Simulation summary

When 2H-WTe2 (temperature: 600, bands: hse06, carriers: electrons, doping: 19) is calculated with perturbation theory (r2SCAN), the high-frequency dielectric constant ε_∞ used in the AMSET calculation is 14.3.
When the (100) surface of Cu3Ta7O19 (C2) is calculated with r2SCAN+U, the VBM depth below vacuum is 6.32 eV.
We ran r2SCAN+U on orthorhombic Ti2O3 (Pnma) and found that its ΔE_f is -3.06 eV/atom. As measured, Ti2O3 (β, R-3c) has a formation enthalpy of -1520.9 kJ/mol (298 K).
When monoclinic Cu11Zn3GeS15 (Cm) (wavelength: 555, thickness: 200) is calculated with DFT (r2SCAN), the a* is 16, the CIE b* is -11, the chroma √(a*² + b*²) is 19, the integrated solar absorptance A_sol of an optically flat surface is 49 %, the luminous transmittance in daylight (200 nm film) is 9 % and the bandwidth of hyperbolic dispersion is 0.00 eV.
We ran DFT (r2SCAN) on Be3TiN3 (P63/mmc) (spin-orbit: if heavy) and found that its ω_ln is 29.5 meV, its clean-limit λ_L (r2SCAN, SOC-corrected where applicable) is 61 nm, its ξ_0 (clean limit, r2SCAN + any SOC correction) is 71 nm, its superconducting gap variation across the Fermi surface (r2SCAN, SOC-corrected where applicable) is 44 % and its λ⟨ω²⟩ (r2SCAN, with any SOC correction) is 954 meV².
We ran DFT (r2SCAN) on monoclinic Ra3GaN3 (P21/c) and found that its ρ is 8.49 g cm⁻³, its decomposition energy (negative if stable) is 74 meV/atom and its cohesive energy E_c is 3.52 eV/atom.
We ran hybrid DFT (HSE06) on orthorhombic CuSi2O5 (Pnma) (remark: the magnetic order is undecided) and found that its maximum atomic magnetic moment μ_max is 0.76 μ_B and its magnetization is 0.08 T.
When rhombohedral BiSbS3 (R3m) is calculated with DFT (r2SCAN), the magnetic moment per atom is 0.00 μB per atom.